pristine In0.5Ga0.5As (110) facet, reacted GaMe3 (split into C2H6Ga (on As) and CH3 (on Ga)), coverage = 0.69/nm2 by r2SCAN on r2SCAN+rVV10 geometries (remark: the alloy is an ordered stand-in; other products may be lower) => shift of the vacuum level by the adsorbate (relative to the adsorbate-free surface) -0.35 eV